Simulation summary

| compound | symmetry | system | theory | remark | result |
|---|---|---|---|---|---|
| gaseous GeF(OH)2 | - | name: fluorodihydroxogermanium | PBE0-D3(BJ)//ωB97X-D3(BJ) | not checked against measurements | vertical ionization energy 9.67 eV; AIE 8.45 eV; vertical electron affinity 1.86 eV; adiabatic electron affinity 2.76 eV; first VDE of the corresponding monoanion 3.53 eV |
| clean W(110) | - | reaction CoCp2 → C10H9Co* + H* (by C-H scission; CoCp2 = bis(cyclopentadienyl)cobalt), surface cell area 1.13 nm², p = 10 Pa | transition-state theory on r²SCAN+rVV10 | this method missed its lab check on sticking probabilities | log10 of the probability of reaction per gas-surface collision at 250 °C 0.0 |
| polar Pca2₁ phase of Hf0.5Zr0.5O2 with 18.8 cat.% Eu and compensating vacancies on 4.69% of O sites | - | mechanically free, single Hf13Zr13Eu6O61 SQS, monodomain, long axis as 1, polarization as 3, sign of P taken from the fluorite reference | r²SCAN+rVV10 | the polar phase is strongly distorted; a more distorted form of the stress-free polar phase is lower | clamped-ion piezoelectric coefficient e33 0.40 C/m2; e33 − e33^(0), with e33^(0) the clamped-ion term -0.92 C/m2; C33 at fixed internal atomic coordinates 413 GPa |
| one Zr atom on free-standing pristine monolayer 1T-TiS2 | - | where it lands | r²SCAN+rVV10 | - | net Bader charge of Zr 1.73 e; Hirshfeld spin moment of Zr 0.41 μ_B; net magnetic moment (spin) 1.01 μ_B; nearest-neighbor Zr–S distance 2.34 Å; nearest-neighbor Zr–Ti distance 3.20 Å |
| alpha-Si3N4 | P31c | Re at the Si position (Re(Si)), substitutional on Wyckoff site 6c, surrounded by 4 nitrogen atoms at a mean 1.74 Å, atoms taken from and returned to the pure elements | rev-vdW-DF2 with HSE06 band edges | not checked against measurements | defect formation energy E^f for a mid-gap Fermi level 5.94 eV; ground-state defect charge for EF − EV = Eg/2 0.00 e |
| third intermediate in the aqueous cleavage of the Si-O bond of SiF3-OSi(OH)3 (a cluster model of SiO2) by HF with acetic acid | - | 3 further explicit waters, etchant at 1 mol/L, its parts already together, associative path; at this point: adduct | ωB97M-V/SMD//B3LYP-D4 | - | WBI of the Si–O bond to the leaving group 0.35; IAO net charge q(Si) of the central atom 2.00 e; intrinsic atomic orbital (IAO) charge of the departing oxygen -0.84 e |
| the gas-phase reaction CF3CHO → CF3 + HCO | - | - | ωB97M-V//PBE0-D3(BJ) | not checked against measurements | reaction enthalpy ΔrH at T = 298 K 348.5 kJ/mol |
| Ir | Fm-3m | free-standing (100) slab, 2.31 nm thick,, 12 ML thick | PBEsol on rescaled r²SCAN geometries | this method missed its lab check on elements' work functions | work function Φ 5.71 eV |
| elementary step SiF3* + * → SiF2* + F* on CoSi2(111) with Si termination | - | - | rev-vdW-DF2 | not checked against measurements | ΔE of reaction with adsorbates at infinite separation 0.54 eV |
| amorphous indium gallium zinc oxide with an atomic ratio of In:Ga:Zn = 2:1:3 | - | O atom (bonded to 1 In and 3 Zn; 3.58 Å from the defect) at an O vacancy holding one H (charge +1; as H on metal; the missing O was bonded to 2 In, 1 Ga and 1 Zn; nearest metals In at 2.1 Å, In at 2.3 Å, Ga at 2.3 Å, Zn at 3.0 Å and Zn at 3.4 Å) | HSE06 on r²SCAN geometries | such values missed their lab check; a learned potential made the glass | C_Q (e²qQ/h) of ¹⁷O -1.88 MHz |
| reaction Mo((CH3)3CN)2(NH)* → Mo((CH3)3CN)(NH)* + (CH3)3CN* on Mo/N-terminated β-Mo2N(001) | - | - | rev-vdW-DF2 | the program warned about an electronic state | Mo-N separation at the saddle point for the dissociating bond 2.73 Å; ν_imag of the transition state (magnitude, slab frozen) 106 cm^-1; net Bader charge of the adsorbate at the transition state -1.46 e; ΔZPE‡ (forward) -0.07 eV |
| gas-phase dissociation GeMe2Et → GeMeEt + CH3 | - | - | B2GP-PLYP-D3(BJ)//ωB97X-D3(BJ) | not checked against measurements | bond dissociation energy at 0 K 2.05 eV |
| CHCHCHCHCHO + O → CHCCHCHCHO + OH reaction with all species adsorbed on Mo(110) | - | - | optB88-vdW//rev-vdW-DF2 | the same calculation in rev-vdW-DF2 missed its lab check | reaction barrier referenced to the separately adsorbed reactants 1.76 eV |
| protonolysis channel of the gas-phase TiF4 + CH3CH(CH3)OH reaction leading to Ti(CH3CH(CH3)O)F3 + HF | - | - | transition-state theory with Eckart tunneling on r²SCAN-D4//ωB97X-D3(BJ) | the same calculation in ωB97M-V missed its lab check on rates | common logarithm of the high-pressure limiting rate coefficient in cm³ molecule⁻¹ s⁻¹ at 100 °C -15.4; common logarithm of the high-pressure limiting rate coefficient in cm³ molecule⁻¹ s⁻¹ at 200 °C -15.3; common logarithm of the high-pressure limiting rate coefficient in cm³ molecule⁻¹ s⁻¹ at 300 °C -15.2; common logarithm of the high-pressure limiting rate coefficient in cm³ molecule⁻¹ s⁻¹ at 400 °C -15.1 |
| an isolated pair of neutral Sc and Sr atoms | - | lowest electronic state found | scalar-relativistic r²SCAN | - | highest occupied one-electron energy level at an internuclear separation of 2 Å -2.21 eV; highest occupied one-electron energy level at an internuclear separation of 2.2 Å -2.62 eV; highest occupied one-electron energy level at an internuclear separation of 2.4 Å -2.60 eV; highest occupied one-electron energy level at an internuclear separation of 2.6 Å -3.02 eV; highest occupied one-electron energy level at an internuclear separation of 2.8 Å -3.08 eV; highest occupied one-electron energy level at an internuclear separation of 3 Å -3.14 eV |
| Ni in place of one Si atom 4.4 Å below the Si-terminated C54-TiSi2(111) surface | - | axes a < b < c | BEEF-vdW on rescaled rev-vdW-DF2 geometries | the same calculation in rev-vdW-DF2 missed its lab check on pure metals; the clean surface is partly reconstructed | substitution energy relative to bulk Si and ferromagnetic bulk Ni 0.68 eV |
| amorphous In-Ga oxide (In:Ga = 1:1) | - | O atom (bonded to 1 In and 2 Ga; 2.78 Å from the defect) at interstitial H (charge -1; as a hydroxyl; nearest metals Ga at 2.3 Å, In at 2.5 Å, In at 2.8 Å, In at 3.1 Å and In at 3.4 Å) | LAK on r²SCAN geometries | such values missed their lab check; a learned potential made the glass; metals trap two of the electrons, and in HSE06 such forms are almost never as stable as charge +1; includes a lasting rearrangement of the glass | C_Q (e²qQ/h) of ¹⁷O 4.32 MHz |
| the V vacancy on Si/V-terminated C40 VSi2(11-20) | - | ideal cut, lowest-energy termination | RPBE | the same calculation in r2SCAN missed its lab check on pure metals' adatoms; a lower form of the defect may exist; uses lower magnetic states in which it wasn't relaxed; this ideal face wouldn't be stable in equilibrium | activation energy for migration across [001] 1.95 eV; activation energy Q for diffusion transverse to [001], formation plus migration, at exact stoichiometry and 300 °C 2.20 eV |
| CHCHCHCO + O → CCHCHCO + OH reaction with all species adsorbed on Rh(111) | - | - | RPBE//rev-vdW-DF2 | - | reaction barrier referenced to the separately adsorbed reactants 1.33 eV |
| CHCHC(CC)CHCHCC adsorbed on the Ru(0001) surface | - | - | RPBE//rev-vdW-DF2 | the same calculation in rev-vdW-DF2 missed its lab check | energy of formation from CH4(g) and H2(g) 12.89 eV |
| reaction Ti(CH3)* + H* → Ti* + CH4* on N/Ti-terminated TiN(100) | - | - | r²SCAN+rVV10//rev-vdW-DF2 | this method puts whole depositions too far uphill | ΔE of reaction with adsorbates at infinite separation 0.29 eV |
| gaseous cyclo[C(CH3)(SiI3)CHCHCHCH] | - | 10 Pa in N2 carrier gas at 100 Pa | unimolecular rate theory on ωB97M-V//PBE0-D3(BJ) | this method missed its lab check on main-group rates; faster routes may be missing | log k upper limit (base 10, k in s⁻¹) for total one-step unimolecular decomposition at 100 °C -16.8; log k upper limit (base 10, k in s⁻¹) for total one-step unimolecular decomposition at 200 °C -8.8; log k upper limit (base 10, k in s⁻¹) for total one-step unimolecular decomposition at 300 °C -3.7; log k upper limit (base 10, k in s⁻¹) for total one-step unimolecular decomposition at 400 °C -0.1; temperature where the upper bound to the summed rate of one-step unimolecular decomposition pathways equals 0.01 s⁻¹ 340 °C |
| methylated amorphous SiO2 with 2.8 × 10¹⁴ Si-CH3/cm² and 1.4 × 10¹⁴ OH/cm² (SiOCH model) | - | dicarbonyl(cyclopentadienyl)(ethyl)ruthenium adsorbed on a full inhibitor layer of acetic acid (bound by AcOH + OH* → C2H3O2* + H2O; 0.7 per nm²), cell footprint 1.45 nm² | transition-state theory on ωB97M-V//r²SCAN+rVV10 | not checked against measurements; one patch of a glass that a learned potential made; the slab may have a lower form; with estimated vibrations | decadic logarithm of the molecular desorption rate constant in s⁻¹ at 150 °C 11.7; decadic logarithm of the molecular desorption rate constant in s⁻¹ at 250 °C 12.9 |
| [SnCl(OH)5]2- + Cl- + H+ = [SnCl2(OH)4]2- + H2O (aqueous) | - | - | ωB97M-V/C-PCM//B3LYP-D4 with no outer waters and a literature proton hydration energy | not checked against measurements, and ωB97M-V/SMD's mean absolute error on binding constants is 8.1 log units | logarithm of the equilibrium constant (log_10 K) at 25 °C 10.4 |
| the first intermediate in the aqueous cleavage of the Ge-Si bond of GeHF2-SiH3 (a cluster model of SiGe) by OH⁻ | - | 3 further explicit waters, etchant at 1 mol/L, associative path; at this point: adduct | ωB97M-V/SMD//B3LYP-D4 | - | WBI of the Ge–Si bond to the leaving group 0.94; IAO net charge q(Ge) of the central atom 1.08 e; intrinsic atomic orbital (IAO) charge of the departing silicon 0.40 e; new-bond Ge–O Wiberg index 0.69 |
| gas-phase ligand exchange between IrF6 and SiH2Cl2 to form IrClF5 and SiH2ClF | - | - | PW6B95-D3(BJ) on a saddle from the learned potential OrbMol-v2 | not checked against measurements; DFT didn't confirm this saddle; strong spin-orbit coupling is left out | transition-state electronic energy relative to the separated reactants (quartet path, step 1 of 2) 101.4 kJ/mol |
| NiSi | Pnma | MnP-type, b < a < c, (010)[001] shear, all other stress components relaxed | r²SCAN | - | minimum eigenvalue of the acoustic tensor at 10.5% shear strain 6.8 GPa |
| reaction Al(CH3)(Cp)* → Al(Cp)* + CH3* on Al-terminated γ-TiAl(110) | - | - | rev-vdW-DF2 | - | Al-C separation at the saddle point for the dissociating bond 2.56 Å; ν_imag of the transition state (magnitude, slab frozen) 58 cm^-1; net Bader charge of the adsorbate at the transition state -0.96 e; ΔZPE‡ (forward) -0.01 eV |
| w-AlN:Sc with Sc at 25% of cation sites | - | (0001) film, in-plane biaxial strain -2%, a single quasi-random Al36Sc12N48 configuration | PBEsol | not checked against measurements | piezoelectrically stiffened longitudinal sound velocity along the c axis 9.47 km s⁻¹ |
| cleavage of free AlHBr⁺ into AlBr and H with the charge retained on the H fragment | - | - | ωB97M-V//ωB97X-D3(BJ) | not checked against measurements | dissociation energy D_0 7.60 eV |
| Al3Sc | Pm-3m | free-standing (111) slab, 1.89 nm thick,, 8 atomic planes, ordered array of 3.5 H adatoms per nm² on the upper surface, at 300 K, current flow in the [10-1] direction | PBEsol on rescaled r²SCAN geometries | not checked against measurements | width-normalized ballistic conductance 8.09 G₀/nm; specific ballistic conductance Gb/A 0.333 ×10¹⁵ S/m²; specific ballistic conductance (G/A) divided by its bulk value 0.578; conductivity ratio σ/σ_bulk assuming equal, constant relaxation times 0.334; ballistic conductance relative to the clean film along the same crystal direction 0.882 |
| w-Al0.75Sc0.25N:La with La at 16.7% of cation sites | - | (0001) film, in-plane biaxial strain +2%, a single quasi-random Al28Sc12La8N48 configuration | r²SCAN+rVV10 | not checked against measurements | piezoelectrically stiffened longitudinal sound velocity along the c axis 7.43 km s⁻¹ |